First-principles data

[DFT-PBEsol] monoclinic barium triselenide (BaSe₃) in Pc, No. 7, Sb-for-Se substitution (Sb_Se) (site 3 of 3), 1 of 24 replaced: d_avg (doped site to nearest atom) = 2.546 angstrom, volume change per atom = -1.173 %
[DFT-HSE06] orthorhombic BaO₆Cl₂ in Fdd2, No. 43, S-for-O substitution (S_O) (site 2 of 3), 1 of 24 replaced: d_avg (doped site to nearest atom) = 2.021 angstrom, volume change per atom = 2.582 %
[r²SCAN+rVV10] InSiTe3 in P-31m, Ru substituting for Te, 5.56% Ru: d_avg (doped site to nearest atom) = 2.282 angstrom, volume change per atom = -5.576 %
[DFT-PBEsol] In2TiF6 in C2/m, S substituting for F (site 1 of 2), 1 in 18: d_avg (doped site to nearest atom) = 2.376 angstrom, volume change per atom = 0.031 %
[r²SCAN+D3(BJ)] monoclinic magnesium molybdate (MgMoO₄) in C2/c, No. 15, F-for-O substitution (F_O) (2-fold site), 1 of 24 replaced (remark: doubtful: a label or description may not fit the structure that was computed): d_avg (doped site to nearest atom) = 1.966 angstrom
[DFT-PBEsol] LaCrF6 in Fm-3m, S substituting for F, 1 in 24: d_avg (doped site to nearest atom) = 2.131 angstrom, volume change per atom = -11.03 %
[DFT-PBEsol] β-CuCNS in P6₃mc, No. 186, Te-for-Cu substitution (Te_Cu), 1 of 8 replaced: d_avg (doped site to nearest atom) = 2.136 angstrom, volume change per atom = 4.405 %
[DFT-r2SCAN] delafossite CuScO₂ in R3̄m, No. 166, Si-for-O substitution (Si_O), 1 of 14 replaced: d_avg (doped site to nearest atom) = 2.142 angstrom, volume change per atom = 1.541 %
[DFT-r2SCAN] tetragonal In₂NiTe₄ in I4̄, No. 82, Sb-for-Te substitution (Sb_Te), 1 of 20 replaced (remark: doubtful: the cells may be in different spin or electronic states, so their differences needn't come from the stated change): d_avg (doped site to nearest atom) = 2.453 angstrom
[DFT-HSE06] monoclinic Cd₃PI₃ in Pm, No. 6, Hg-for-Cd substitution (Hg_Cd) (site 2 of 3), 1 of 12 replaced (remark: doubtful: two programs disagree under PBEsol): d_avg (doped site to nearest atom) = 2.417 angstrom
[DFT-r2SCAN] monoclinic TaLaBa₂O₆ in C2/m, No. 12, As-for-O substitution (As_O) (4-fold site), 1 of 24 replaced: d_avg (doped site to nearest atom) = 2.573 angstrom, volume change per atom = 2.402 %
[rVV10] orthorhombic AgNCO in Cmcm, No. 63, Cl-for-O substitution (Cl_O), with 25% chlorine: d_avg (doped site to nearest atom) = 2.680 angstrom, volume change per atom = 17.42 %
[DFT-r2SCAN] Cs2VBr6 in Fm-3m, Te substituting for Br, 1 in 24: d_avg (doped site to nearest atom) = 2.555 angstrom, volume change per atom = 1.507 %
[DFT-PBEsol] WO3 in P212121, S substituting for O (site 3 of 3), 1 in 24: d_avg (doped site to nearest atom) = 2.316 angstrom